| compound | case | functional | remark | ΔE_rxn of passivation by atom exchange with molecular H₂ (< 0 if exothermic, mid-gap Fermi level in 4H-SiC) [eV] |
|---|---|---|---|---|
| C_Si–H complex near the SiO₂/4H-SiC(112̄0) interface | 6.8 Å into the 4H-SiC from interface 1 | hybrid DFT (HSE06) | one site in one model; not checked against measurements | 0.64 |